Relaxed structures from a DFT study of Ni on S's site in free-standing monolayer 1T-SnS2

They can include metastable forms and reference structures, such as a clean host or a free molecule. Learned potentials proposed many of the starting structures, and made any amorphous part.

A slab (NiS71Sn36, charge +1, net moment 1 μB), relaxed in r2SCAN+rVV10:
108
Lattice="21.931 0 0 -10.9655 18.9928 0 0 0 19" pbc="T T F"
S 3.775 4.267 7.849
S 1.791 0.976 7.885
S -0.09 4.242 7.925
S 7.451 4.275 7.973
S 1.816 7.426 8.005
S 5.515 7.41 8.038
S 10.93 16.826 8.043
S 20.023 1.045 8.062
S -1.855 7.388 8.106
S 9.185 7.399 8.096
S 10.982 10.532 8.121
S 14.638 10.529 8.148
S -3.666 10.557 8.147
S -0.027 10.582 8.106
S 3.651 10.574 8.092
S 7.318 10.551 8.107
S 1.803 13.741 8.146
S 5.466 13.722 8.135
S 9.122 13.692 8.109
S 12.792 13.68 8.105
S -7.33 16.888 8.124
S 7.28 16.872 8.138
S 5.371 1.083 8.169
S 9.109 1.056 8.172
S 12.787 1.057 8.2
S 16.437 1.058 8.199
S 11.025 4.212 8.152
S 14.679 4.201 8.208
S 16.478 7.346 8.179
S 12.833 7.368 8.157
S -5.495 13.73 8.154
S -1.858 13.749 8.161
S -3.698 16.92 8.18
S -0.031 16.902 8.185
S 3.629 16.895 8.176
S 18.391 4.138 8.267
Sn 1.865 3.255 9.022
Sn 5.65 3.277 9.299
Sn 3.647 6.392 9.438
Sn 10.894 18.948 9.393
Sn -0.006 6.354 9.492
Sn 7.346 6.373 9.513
Sn 1.815 9.523 9.531
Sn 5.481 9.518 9.549
Sn 12.755 15.772 9.544
Sn 9.198 3.17 9.591
Sn -3.617 6.283 9.641
Sn 11 6.333 9.601
Sn -5.465 9.474 9.623
Sn -1.831 9.504 9.589
Sn 9.149 9.497 9.581
Sn 12.811 9.483 9.61
Sn 10.954 12.634 9.578
Sn 14.622 12.642 9.604
Sn -3.671 12.669 9.622
Sn -0.018 12.677 9.606
Sn 3.639 12.672 9.593
Sn 7.298 12.655 9.587
Sn -5.523 15.84 9.627
Sn -1.854 15.841 9.648
Sn 1.81 15.833 9.64
Sn 5.462 15.821 9.618
Sn 9.108 15.797 9.569
Sn -7.454 18.977 9.592
Sn 7.295 18.976 9.621
Sn 7.274 0.009 9.653
Sn 10.955 0.002 9.657
Sn -1.634 3.04 9.748
Sn 12.839 3.162 9.66
Sn 16.515 3.15 9.69
Sn 14.656 6.314 9.653
Sn 3.651 18.988 9.667
S 1.836 5.201 10.793
S 5.424 5.205 10.885
Ni 0.583 1.925 10.992
S 2.873 2.061 11.01
S 7.214 2.19 10.995
S 9.107 5.282 11.023
S 0.031 8.431 11.001
S 3.652 8.414 10.978
S 7.288 8.416 11.02
S 1.823 11.594 11.044
S 5.472 11.59 11.047
S 10.938 14.745 11.029
S -9.256 17.885 10.993
S 9.164 17.936 11.021
S 10.95 2.122 11.11
S 14.646 2.1 11.14
S -1.708 5.274 11.072
S 12.797 5.277 11.107
S 16.49 5.266 11.138
S -3.617 8.424 11.08
S 10.96 8.434 11.064
S 14.634 8.436 11.096
S -5.486 11.601 11.084
S -1.831 11.609 11.071
S 9.125 11.586 11.052
S 12.784 11.601 11.062
S -7.354 14.776 11.06
S -3.695 14.798 11.096
S -0.022 14.774 11.098
S 3.643 14.758 11.087
S 7.306 14.757 11.065
S 1.808 17.934 11.123
S 5.485 17.913 11.105
S -5.585 18.014 11.074
S -1.871 17.964 11.118
S 18.346 2.045 11.151

A slab (NiS71Sn36, charge +1, net moment 3 μB), relaxed in r2SCAN+rVV10:
108
Lattice="21.931 0 0 -10.9655 18.9928 0 0 0 19" pbc="T T F"
S 0.243 4.522 7.431
S 17.875 4.386 7.735
S 1.943 7.492 8.046
Sn -1.836 3.623 8.123
S -1.877 7.423 8.051
S 3.737 4.199 8.185
S 5.551 7.406 8.229
S 16.346 7.471 8.187
S -0.007 10.589 8.212
S 3.688 10.6 8.244
S 20.135 1.221 8.336
S 7.342 4.207 8.331
S 14.6 4.189 8.304
S 9.165 7.4 8.332
S 12.77 7.404 8.325
S -3.695 10.588 8.284
S 7.346 10.587 8.329
S -1.858 13.736 8.349
S 1.82 13.733 8.319
S 1.814 0.876 8.433
S 5.481 1.02 8.407
S 9.135 1.045 8.391
S 12.784 1.044 8.375
S 16.456 0.985 8.358
S 10.975 4.214 8.361
S 10.972 10.596 8.394
S 14.585 10.609 8.371
S -5.516 13.741 8.428
S 5.501 13.743 8.352
S -3.685 16.877 8.426
S -0.02 16.883 8.378
S 3.649 16.873 8.374
S 9.162 13.779 8.459
S 12.763 13.794 8.496
S -7.347 16.875 8.52
S 7.333 16.909 8.457
S 10.929 17.059 8.689
Sn 0.082 6.357 9.307
Sn 18.217 6.371 9.454
Sn 1.91 3.154 9.557
Sn 3.695 6.351 9.606
Sn 1.838 9.51 9.64
Sn 16.455 3.101 9.723
Sn 14.604 6.328 9.725
Sn -1.828 9.515 9.654
Sn 5.493 9.508 9.729
Sn 5.513 3.161 9.794
Sn 9.148 3.166 9.836
Sn 12.79 3.157 9.828
Sn 7.328 6.336 9.766
Sn 10.968 6.334 9.813
Sn 9.144 9.503 9.819
Sn 12.789 9.504 9.832
Sn 16.433 9.516 9.763
Sn -3.664 12.667 9.827
Sn -0.01 12.662 9.76
Sn 3.648 12.656 9.772
Sn 7.307 12.662 9.842
Sn 1.805 15.814 9.825
Sn 3.61 18.968 9.843
Sn 3.666 0.008 9.946
Sn 7.312 -0.001 9.88
Sn 10.962 12.673 9.925
Sn 14.608 12.679 9.905
Sn -5.489 15.83 9.937
Sn -1.84 15.825 9.855
Sn 5.453 15.799 9.861
Sn -0.017 18.985 9.854
Sn 9.123 15.827 10.007
Sn -9.15 15.854 10.04
Sn 7.211 18.916 9.975
Sn 0.021 0.067 10.309
Ni 20.479 2.375 10.371
S -1.701 4.76 10.452
S 1.74 5.361 10.946
S -0.03 8.303 10.985
S 16.603 5.252 11.057
S -3.594 8.316 11.089
S 3.626 8.415 11.118
S 18.386 2.087 11.19
S 5.441 5.309 11.181
S 7.287 8.438 11.234
S 14.665 8.394 11.238
S -1.815 11.544 11.215
S 1.802 11.543 11.191
S 5.449 11.574 11.246
S 7.313 2.142 11.31
S 10.984 2.117 11.311
S 14.678 2.123 11.27
S 3.626 2.2 11.257
S 9.139 5.291 11.275
S 12.845 5.281 11.26
S 10.974 8.43 11.288
S -5.45 11.552 11.301
S 9.114 11.585 11.327
S -3.637 14.743 11.343
S -0.006 14.734 11.283
S 3.616 14.728 11.288
S -1.824 17.933 11.335
S 1.802 17.925 11.313
S 12.803 11.573 11.355
S -7.288 14.744 11.429
S 7.245 14.726 11.359
S 5.378 17.897 11.362
S -5.458 17.96 11.39
S 10.952 14.748 11.46
S 8.949 17.867 11.511
S -9.034 17.934 11.569

A slab (NiS71Sn36, charge +1, net moment 1 μB), relaxed in HSE06:
108
Lattice="21.9573 0 0 -10.9787 19.0156 0 0 0 19" pbc="T T F"
S 19.81 1.05 7.748
S 1.839 1.012 7.82
S 10.981 16.665 7.879
S 0.018 4.336 8.08
S 3.774 4.252 8.072
S 7.473 4.307 8.079
S 9.128 13.677 8.147
S 12.83 13.674 8.135
S 16.376 1.104 8.222
S 11.03 4.235 8.24
S 5.518 7.425 8.197
S 9.193 7.421 8.204
S 12.855 7.387 8.246
S 1.848 7.471 8.183
S 11.001 10.535 8.189
S 14.676 10.536 8.219
S -3.64 10.577 8.243
S -0.003 10.613 8.235
S 3.677 10.611 8.236
S 7.325 10.57 8.224
S -5.465 13.754 8.218
S 5.49 13.757 8.248
S -7.3 16.909 8.166
S 7.32 16.903 8.211
S 5.317 1.119 8.338
S 9.093 1.072 8.274
S 12.775 1.07 8.275
S 14.686 4.239 8.295
S -1.835 7.412 8.255
S 16.523 7.357 8.296
S -1.834 13.78 8.258
S 1.828 13.771 8.259
S -0.022 16.935 8.279
S 3.643 16.926 8.261
S -3.685 16.961 8.273
S 18.455 4.15 8.463
Sn 10.75 18.972 8.595
Sn 1.84 3.309 9.233
Sn 5.709 3.321 9.415
Sn 9.156 15.798 9.531
Sn 12.824 15.762 9.539
Sn 18.268 0.084 9.551
Sn 3.655 6.433 9.621
Sn 7.366 6.409 9.636
Sn -7.281 12.649 9.641
Sn 10.984 12.641 9.602
Sn 10.969 0.015 9.731
Sn 14.631 0.017 9.721
Sn 9.219 3.186 9.679
Sn 12.839 3.179 9.724
Sn 14.68 6.343 9.744
Sn 0.008 6.375 9.653
Sn 11.022 6.358 9.683
Sn -5.449 9.496 9.7
Sn -1.814 9.527 9.699
Sn 9.172 9.523 9.665
Sn 12.84 9.503 9.675
Sn 1.833 9.558 9.667
Sn 5.501 9.553 9.68
Sn -3.651 12.69 9.69
Sn -0.001 12.708 9.704
Sn 3.66 12.711 9.705
Sn 7.323 12.688 9.675
Sn -5.502 15.858 9.688
Sn -1.839 15.871 9.727
Sn 1.827 15.869 9.721
Sn 5.483 15.864 9.701
Sn -7.513 18.96 9.669
Sn 7.282 0.013 9.758
Sn 16.491 3.184 9.771
Sn -3.606 6.318 9.791
Sn -1.707 3.079 10.05
S 9.434 18.22 10.81
Ni 0.369 0.43 11.008
S 5.471 5.232 11.013
S 1.878 5.264 10.975
S 10.956 14.799 10.993
S 2.304 1.823 11.095
S 7.245 2.204 11.084
S 9.135 5.302 11.1
S 0.047 8.485 11.12
S 3.692 8.475 11.119
S 7.329 8.458 11.121
S 10.988 8.467 11.124
S -5.481 11.63 11.13
S 1.845 11.646 11.146
S 9.17 11.631 11.102
S 12.808 11.642 11.086
S -1.824 11.651 11.149
S 5.516 11.652 11.146
S -7.342 14.762 11.072
S 7.392 14.844 11.099
S -9.136 17.723 11.078
S -5.585 18.035 11.129
S 5.559 17.965 11.102
S 18.149 1.978 11.226
S 10.958 2.135 11.173
S 14.606 2.116 11.186
S 12.805 5.298 11.167
S 16.479 5.293 11.229
S -3.633 8.486 11.173
S 14.651 8.476 11.157
S -3.686 14.825 11.152
S -0.005 14.815 11.169
S 3.673 14.808 11.165
S -1.856 17.994 11.187
S 1.83 17.973 11.178
S -1.735 5.416 11.252

A slab (NiS71Sn36, charge +1, net moment 3 μB), relaxed in HSE06:
108
Lattice="21.9573 0 0 -10.9787 19.0156 0 0 0 19" pbc="T T F"
S 0.214 4.638 7.34
S 17.864 4.412 7.753
Sn -1.837 3.7 8.048
S 1.976 7.533 8.046
S -1.899 7.456 8.055
S 3.775 4.208 8.186
S 16.335 7.496 8.216
S -0.007 10.612 8.248
S 20.205 1.365 8.345
S 5.573 7.427 8.267
S -3.708 10.607 8.326
S 3.703 10.628 8.297
S 5.509 1.016 8.439
S 9.159 1.044 8.44
S 12.812 1.039 8.45
S 7.37 4.216 8.369
S 10.996 4.219 8.418
S 14.62 4.18 8.37
S 9.18 7.417 8.389
S 12.779 7.415 8.38
S 7.358 10.613 8.403
S 14.591 10.629 8.43
S -1.86 13.751 8.401
S 1.828 13.754 8.387
S 5.513 13.773 8.448
S -0.012 16.9 8.441
S 1.842 0.837 8.474
S 16.513 0.952 8.507
S 10.98 10.618 8.469
S -5.528 13.753 8.485
S -3.687 16.89 8.475
S 3.667 16.893 8.483
S 9.166 13.818 8.574
S 12.766 13.815 8.58
S -7.359 16.874 8.582
S 7.34 16.964 8.63
S 10.922 17.085 8.82
Sn 0.096 6.373 9.239
Sn 18.221 6.388 9.425
Sn 1.953 3.138 9.526
Sn 3.705 6.36 9.603
Sn -1.834 9.526 9.666
Sn 1.842 9.523 9.655
Sn 16.476 3.096 9.788
Sn 5.536 3.166 9.801
Sn 7.34 6.346 9.796
Sn 14.617 6.333 9.756
Sn 5.499 9.519 9.77
Sn 16.448 9.529 9.792
Sn -0.012 12.673 9.795
Sn 3.649 12.666 9.829
Sn 9.165 3.17 9.87
Sn 12.806 3.162 9.88
Sn 10.981 6.342 9.855
Sn 9.155 9.515 9.872
Sn 12.803 9.515 9.879
Sn -3.67 12.679 9.861
Sn 7.313 12.674 9.923
Sn -1.843 15.841 9.892
Sn 1.802 15.829 9.888
Sn -3.651 19.014 9.905
Sn -0.019 19.006 9.899
Sn 3.603 18.992 9.931
Sn 3.686 0.005 9.962
Sn 10.974 12.688 10.001
Sn 14.624 12.692 9.956
Sn -5.494 15.844 9.975
Sn 5.45 15.802 9.97
Sn 9.13 15.843 10.145
Sn -9.156 15.869 10.115
Sn 7.173 18.89 10.221
Sn 0.054 0.054 10.422
S -1.701 4.759 10.358
Ni 20.527 2.306 10.467
S 1.732 5.362 10.884
S -0.029 8.29 10.951
S 16.645 5.264 11.059
S -3.599 8.312 11.077
S 3.624 8.414 11.12
S 3.639 2.214 11.243
S 5.443 5.313 11.175
S -1.82 11.545 11.227
S 1.794 11.542 11.211
S 7.324 2.146 11.318
S 10.991 2.121 11.339
S 14.685 2.136 11.324
S 18.388 2.08 11.29
S 9.148 5.297 11.295
S 12.863 5.293 11.288
S 7.293 8.442 11.26
S 10.988 8.437 11.32
S 14.687 8.398 11.257
S -5.454 11.559 11.324
S 5.447 11.573 11.29
S -0.018 14.743 11.313
S 3.598 14.725 11.35
S 9.126 11.588 11.382
S 12.825 11.58 11.396
S -3.641 14.757 11.364
S 1.783 17.943 11.363
S -5.459 17.986 11.402
S -1.832 17.953 11.356
S 7.237 14.717 11.451
S -7.283 14.754 11.469
S 10.982 14.752 11.539
S 5.316 17.884 11.502
S -9.011 17.951 11.621
S 8.956 17.849 11.66

A slab (NiS71Sn36), relaxed in HSE06:
108
Lattice="21.9573 0 0 -10.9787 19.0156 0 0 0 19" pbc="T T F"
S 1.857 0.837 7.729
S -0.18 4.361 7.724
S 3.842 4.33 7.839
S 5.504 1.052 8.165
S 7.321 4.214 8.24
S -1.877 7.43 8.16
S 1.834 7.409 8.161
S 5.482 7.402 8.237
S -3.666 10.574 8.238
S 0.007 10.586 8.247
S -5.484 13.724 8.239
S -7.312 16.845 8.163
S -3.637 16.898 8.25
S 20.111 1.048 8.263
S 9.161 1.055 8.304
S 10.983 4.211 8.322
S 14.667 4.206 8.342
S 18.388 4.165 8.347
S 9.142 7.39 8.282
S 12.796 7.38 8.296
S 16.448 7.379 8.26
S 3.664 10.576 8.3
S 7.309 10.575 8.319
S 10.96 10.562 8.296
S 14.623 10.556 8.26
S -1.813 13.744 8.276
S 12.785 13.726 8.26
S 1.853 13.752 8.327
S 9.147 13.769 8.341
S 0.027 16.915 8.329
S 10.972 17.012 8.348
S 12.831 1.056 8.364
S 16.495 1.061 8.381
Sn 1.809 3.161 8.419
S 5.501 13.754 8.361
S 3.686 16.919 8.377
S 7.337 16.924 8.38
Sn -0.049 6.315 9.504
Sn -7.363 18.985 9.509
Sn 5.42 3.131 9.584
Sn 3.594 6.299 9.58
Sn 9.127 3.161 9.744
Sn 7.291 6.322 9.68
Sn 10.966 6.33 9.745
Sn 14.64 6.328 9.747
Sn 18.298 6.316 9.675
Sn -1.835 9.505 9.672
Sn 1.813 9.51 9.7
Sn 5.472 9.494 9.741
Sn 9.135 9.501 9.744
Sn 12.8 9.503 9.728
Sn 16.466 9.503 9.696
Sn -3.661 12.676 9.702
Sn 0.004 12.682 9.736
Sn 10.971 12.685 9.747
Sn 14.633 12.679 9.697
Sn -5.494 15.844 9.675
Sn -1.824 15.848 9.737
Sn 12.79 15.859 9.677
Sn -3.667 19 9.704
Sn 10.989 0.002 9.79
Sn 14.674 0.014 9.836
Sn 18.367 0.04 9.815
Sn 0.076 0.237 9.809
Sn -1.586 3.116 9.806
Sn 12.83 3.17 9.793
Sn 16.55 3.176 9.805
Sn 3.667 12.686 9.786
Sn 7.331 12.696 9.791
Sn 1.848 15.857 9.8
Sn 5.52 15.871 9.834
Sn 9.195 15.915 9.805
Ni 0.985 2.68 10.626
S 3.252 2.115 10.784
S 1.628 4.925 10.778
S 5.334 5.194 11.042
S 7.194 2.114 11.127
S -1.784 5.365 11.094
S 3.598 8.344 11.123
S -3.652 8.45 11.123
S 0.003 8.384 11.066
S -5.491 11.619 11.146
S -7.317 14.796 11.125
S -9.055 17.957 11.097
S -5.546 17.994 11.07
S 10.945 2.121 11.224
S 9.081 5.273 11.176
S 12.792 5.293 11.215
S 16.49 5.312 11.202
S 7.276 8.398 11.175
S 10.96 8.441 11.19
S 14.64 8.457 11.17
S -1.833 11.604 11.15
S 1.819 11.595 11.19
S 5.479 11.587 11.221
S 9.149 11.601 11.213
S 12.814 11.619 11.17
S -3.676 14.795 11.152
S -0.01 14.784 11.206
S 11.015 14.794 11.203
S -1.857 17.962 11.193
S 14.67 2.138 11.259
S 18.421 2.144 11.255
S 3.666 14.786 11.255
S 7.356 14.804 11.257
S 1.83 17.966 11.257
S 5.531 17.983 11.276
S 9.237 18.049 11.256

A slab (NiS71Sn36), relaxed in HSE06:
108
Lattice="21.9573 0 0 -10.9787 19.0156 0 0 0 19" pbc="T T F"
S 1.878 1.031 7.963
S 20.079 1.031 7.966
S -0.001 4.279 7.968
S 5.502 1.062 8.104
S 9.15 1.062 8.128
S 12.807 1.061 8.126
S 16.456 1.062 8.104
S 3.65 4.22 8.1
S 7.313 4.226 8.135
S 10.978 4.227 8.139
S 14.644 4.226 8.132
S 18.311 4.217 8.102
S -1.839 7.401 8.103
S 1.84 7.401 8.105
S 5.487 7.388 8.132
S 9.148 7.393 8.14
S 12.809 7.393 8.138
S 16.47 7.388 8.129
S -3.664 10.562 8.122
S 0 10.565 8.112
S 3.664 10.562 8.124
S 7.32 10.563 8.134
S 10.978 10.565 8.135
S 14.637 10.563 8.132
S -5.492 13.731 8.121
S -1.832 13.733 8.114
S 1.832 13.732 8.114
S 5.492 13.73 8.121
S 9.152 13.74 8.126
S 12.804 13.74 8.126
S -7.317 16.892 8.1
S -3.657 16.903 8.112
S 0 16.907 8.116
S 3.658 16.903 8.111
S 7.317 16.892 8.1
S 10.979 16.919 8.096
Sn 0 0.065 9.43
Sn -1.774 3.136 9.442
Sn 1.777 3.139 9.43
Sn 3.65 0.005 9.521
Sn 18.307 0.005 9.523
Sn 0 6.328 9.525
Sn 7.316 -0.002 9.567
Sn 10.979 0 9.574
Sn 14.641 -0.001 9.566
Sn 5.474 3.161 9.571
Sn 9.144 3.168 9.586
Sn 12.813 3.168 9.584
Sn 16.484 3.162 9.568
Sn -3.646 6.327 9.566
Sn 3.647 6.329 9.569
Sn 7.313 6.335 9.586
Sn 10.979 6.338 9.589
Sn 14.644 6.335 9.583
Sn -5.486 9.504 9.578
Sn -1.827 9.505 9.564
Sn 1.827 9.506 9.566
Sn 5.486 9.505 9.581
Sn 9.148 9.509 9.586
Sn 12.809 9.509 9.584
Sn -7.321 12.682 9.576
Sn -3.66 12.677 9.568
Sn 0 12.676 9.561
Sn 3.66 12.677 9.569
Sn 7.321 12.682 9.578
Sn 10.979 12.685 9.578
Sn -1.83 15.846 9.563
Sn 1.83 15.846 9.562
Sn 5.49 15.85 9.563
Sn -9.151 15.865 9.564
Sn -5.49 15.85 9.564
Sn 9.15 15.865 9.564
Ni 0.009 2.111 10.913
S 3.607 2.097 10.977
S 7.304 2.109 11.026
S 10.979 2.11 11.032
S 14.653 2.109 11.023
S 18.347 2.098 10.979
S -1.793 5.246 10.979
S 1.792 5.243 10.978
S 5.468 5.27 11.023
S 9.144 5.28 11.037
S 12.814 5.28 11.035
S 16.488 5.271 11.021
S -3.65 8.44 11.02
S -0.001 8.437 11
S 3.65 8.441 11.023
S 7.314 8.45 11.034
S 14.644 8.45 11.032
S 10.979 8.453 11.037
S -5.488 11.623 11.025
S -1.828 11.619 11.014
S 1.828 11.62 11.015
S 5.487 11.623 11.026
S 9.149 11.628 11.03
S 12.808 11.628 11.029
S -7.325 14.805 11.018
S -3.66 14.792 11.015
S 0 14.789 11.012
S 3.66 14.792 11.014
S 7.324 14.804 11.019
S 10.978 14.814 11.016
S -9.163 18.011 10.974
S -5.503 17.966 10.999
S -1.832 17.957 11.018
S 1.833 17.957 11.017
S 5.502 17.966 10.998
S 9.163 18.009 10.975

A slab (NiS71Sn36, net moment 2 μB), relaxed in HSE06:
108
Lattice="21.9573 0 0 -10.9787 19.0156 0 0 0 19" pbc="T T F"
S -0.087 4.362 7.71
S 1.986 0.866 7.764
S 3.872 4.332 7.881
S 18.221 4.233 8.138
S -1.865 7.415 8.096
S 1.853 7.395 8.137
S 5.538 1.041 8.159
S 20.068 0.964 8.197
S 9.169 1.053 8.227
S 7.342 4.226 8.195
S 10.97 4.228 8.242
S 14.609 4.222 8.23
S 5.509 7.418 8.196
S 9.15 7.413 8.233
S 12.786 7.407 8.228
S 16.429 7.406 8.174
S -3.664 10.567 8.172
S 0.016 10.565 8.181
S 3.676 10.567 8.241
S 14.615 10.581 8.212
S -5.483 13.721 8.197
S -1.81 13.722 8.202
S 1.855 13.728 8.246
S -7.308 16.845 8.178
S -3.631 16.88 8.19
S 0.024 16.895 8.235
S 16.446 1.041 8.266
S 12.806 1.051 8.256
S 7.326 10.594 8.276
S 10.964 10.596 8.265
S 5.504 13.742 8.299
S 9.163 13.8 8.333
S 12.78 13.77 8.27
S 3.675 16.892 8.28
S 7.333 16.898 8.332
Sn 1.852 3.144 8.435
S 10.986 17.084 8.449
Sn 20.041 3.143 9.484
Sn -0.03 6.315 9.48
Sn 5.503 3.128 9.589
Sn 3.652 6.331 9.57
Sn 7.32 6.338 9.648
Sn 18.274 6.346 9.584
Sn -1.831 9.5 9.601
Sn 1.825 9.506 9.647
Sn 16.46 9.516 9.632
Sn -3.654 12.668 9.64
Sn -5.473 15.833 9.645
Sn -7.312 18.971 9.553
Sn -3.636 18.988 9.648
Sn 18.309 0.014 9.743
Sn 9.147 3.161 9.683
Sn 12.793 3.169 9.699
Sn 16.433 3.16 9.681
Sn 10.97 6.345 9.687
Sn 14.622 6.345 9.662
Sn 5.491 9.512 9.696
Sn 9.148 9.522 9.707
Sn 12.798 9.523 9.683
Sn -7.319 12.689 9.67
Sn 0.007 12.669 9.66
Sn 3.668 12.678 9.718
Sn 10.979 12.709 9.744
Sn -1.816 15.833 9.658
Sn 1.841 15.841 9.705
Sn -9.145 15.881 9.738
Sn 0.009 19.006 9.693
Sn 3.659 19.014 9.721
Sn 7.334 12.707 9.753
Sn 5.503 15.857 9.764
Sn 9.182 15.924 9.825
Sn 0.044 0.237 9.984
S 3.565 2.077 10.945
Ni 1.46 2.841 10.855
S 1.737 5.083 10.867
S 5.406 5.226 11.024
S -1.798 5.32 10.977
S -0.001 8.383 11.016
S 7.28 2.11 11.098
S 10.955 2.113 11.147
S 18.272 2.157 11.128
S 9.114 5.281 11.125
S 12.796 5.295 11.134
S 16.475 5.302 11.087
S -3.653 8.436 11.051
S 3.624 8.377 11.089
S 7.297 8.42 11.135
S 10.972 8.45 11.143
S 14.642 8.457 11.106
S -5.473 11.606 11.096
S -1.824 11.588 11.083
S 1.819 11.591 11.126
S 12.825 11.62 11.147
S -7.274 14.769 11.124
S -3.644 14.774 11.098
S -0.002 14.771 11.126
S -1.823 17.947 11.12
S -5.464 17.964 11.059
S 14.613 2.133 11.158
S 5.477 11.596 11.173
S 9.149 11.612 11.187
S 3.649 14.779 11.18
S 7.32 14.794 11.227
S 11.009 14.8 11.226
S -8.936 17.924 11.184
S 1.821 17.956 11.16
S 5.474 17.981 11.192
S 9.099 18.014 11.29

A slab (NiS71Sn36), relaxed in HSE06:
108
Lattice="21.9573 0 0 -10.9787 19.0156 0 0 0 19" pbc="T T F"
S 1.903 0.86 7.73
S -0.14 4.364 7.736
S 3.867 4.345 7.845
S 5.522 1.056 8.16
S 7.34 4.223 8.231
S -1.868 7.427 8.159
S 1.845 7.412 8.161
S 5.5 7.414 8.229
S -3.659 10.574 8.228
S 0.014 10.585 8.235
S -5.478 13.726 8.228
S -7.307 16.848 8.163
S -3.629 16.898 8.234
S 20.087 1.03 8.259
S 9.171 1.06 8.289
S 12.83 1.059 8.347
S 10.991 4.219 8.312
S 14.667 4.211 8.333
S 18.372 4.174 8.335
S 9.155 7.4 8.277
S 12.805 7.387 8.291
S 16.456 7.382 8.255
S 3.674 10.577 8.289
S 7.321 10.582 8.313
S 10.969 10.571 8.293
S 14.629 10.562 8.253
S -1.807 13.742 8.26
S 1.858 13.75 8.31
S 12.789 13.739 8.263
S 5.505 13.751 8.349
S 9.155 13.776 8.34
S 0.031 16.915 8.309
S 16.481 1.06 8.366
Sn 1.845 3.168 8.425
S 3.685 16.915 8.359
S 7.334 16.915 8.372
S 10.976 17.027 8.37
Sn -0.035 6.319 9.513
Sn -7.349 18.992 9.511
Sn 5.453 3.137 9.582
Sn 3.619 6.316 9.578
Sn 9.14 3.165 9.736
Sn -3.654 6.329 9.679
Sn 7.308 6.331 9.677
Sn 10.976 6.337 9.742
Sn 14.645 6.335 9.743
Sn -5.484 9.51 9.689
Sn -1.826 9.508 9.663
Sn 1.822 9.513 9.691
Sn 5.483 9.503 9.735
Sn 9.146 9.509 9.741
Sn 12.808 9.51 9.724
Sn -7.314 12.684 9.691
Sn -3.654 12.678 9.688
Sn 0.01 12.682 9.721
Sn 10.98 12.692 9.748
Sn -5.484 15.847 9.664
Sn -1.818 15.848 9.719
Sn -9.151 15.864 9.693
Sn -3.654 19.002 9.689
Sn 10.993 0.003 9.772
Sn 14.666 0.012 9.818
Sn 18.347 0.03 9.805
Sn 0.049 0.203 9.837
Sn -1.668 3.121 9.769
Sn 12.828 3.172 9.783
Sn 16.527 3.171 9.8
Sn 3.671 12.686 9.773
Sn 7.335 12.698 9.785
Sn 1.849 15.855 9.781
Sn 5.516 15.866 9.821
Sn 9.188 15.91 9.812
Ni 1.069 2.714 10.693
S 3.341 2.123 10.811
S 1.674 4.978 10.803
S 5.362 5.208 11.037
S 7.22 2.117 11.121
S -1.78 5.378 11.095
S 0.011 8.394 11.063
S 3.613 8.357 11.119
S -3.647 8.459 11.12
S -5.481 11.623 11.137
S -1.826 11.607 11.139
S -7.298 14.791 11.124
S -3.664 14.795 11.139
S -9.013 17.947 11.115
S -5.524 17.993 11.062
S 10.951 2.121 11.214
S 9.096 5.279 11.171
S 12.799 5.296 11.208
S 16.493 5.313 11.195
S 7.29 8.408 11.17
S 10.971 8.448 11.187
S 14.648 8.463 11.165
S 1.825 11.599 11.178
S 5.484 11.591 11.214
S 9.156 11.608 11.21
S 12.824 11.625 11.167
S -0.005 14.784 11.19
S 3.664 14.785 11.241
S 11.019 14.799 11.207
S -1.846 17.961 11.178
S 1.829 17.964 11.24
S 14.655 2.135 11.25
S 18.372 2.135 11.251
S 7.348 14.797 11.254
S 5.516 17.977 11.263
S 9.195 18.023 11.27
